GGA-PBE predicts that Al2Ga4P3As3 (Cm) has an empirically estimated Vickers hardness of 6.628 GPa, a longitudinal wave velocity of the polycrystalline aggregate of 5.637 km/s, a transverse sound velocity vt of the polycrystalline aggregate of 3.291 km/s and a θD^el of 386.6 K.